Calculated properties

MoPt4 (R-3m); r2SCAN; elastic tensor component C33: 432.8 GPa; elastic tensor component C44: 57.65 GPa; ν (Hill average): 0.376; longitudinal sound velocity vl (polycrystalline): 4.395 km s⁻¹; polycrystalline transverse sound velocity: 1.957 km s⁻¹; ΘD (elastic): 264.9 K
MnRh2Al4 (No. 123), using the MnRh2Cd4 cell parameters; PBEsol; elastic tensor component C33: 67.77 GPa; elastic tensor component C44: 49.90 GPa; highest spin moment of any atom: 3.269 Bohr magnetons; ν (Hill average): 0.198; longitudinal sound velocity vl (polycrystalline): 4.266 km s⁻¹; polycrystalline transverse sound velocity: 2.617 km s⁻¹
NbPtSe2Te2 (No. 164); r²SCAN+rVV10; elastic tensor component C33: 29.71 GPa; elastic tensor component C44: 17.61 GPa; ν (Hill average): 0.234
AlSe (No. 186); r²SCAN+D3(BJ); elastic tensor component C33: 32.50 GPa; elastic tensor component C44: 7.92 GPa; ν (Hill average): 0.249
Ba6MgCu (No. 139); r2SCAN; elastic tensor component C33: 19.90 GPa; elastic tensor component C44: 7.05 GPa; ν (Hill average): 0.236; longitudinal sound velocity vl (polycrystalline): 2.377 km s⁻¹; polycrystalline transverse sound velocity: 1.398 km s⁻¹; ΘD (elastic): 124.8 K
Sr2BiI (No. 123), using the Ca2BiI cell parameters; r2SCAN; elastic tensor component C33: 160.8 GPa; elastic tensor component C44: 10.79 GPa; ν (Hill average): 0.305
YSc2ZnN (No. 123); PBEsol; elastic tensor component C33: 222.1 GPa; elastic tensor component C44: 68.87 GPa; ν (Hill average): 0.224; longitudinal sound velocity vl (polycrystalline): 6.406 km s⁻¹; polycrystalline transverse sound velocity: 3.821 km s⁻¹; ΘD (elastic): 480.6 K
Y2CI2 (P-3m1); BEEF-vdW; elastic tensor component C33: 26.11 GPa; elastic tensor component C44: 4.22 GPa; ν (Hill average): 0.267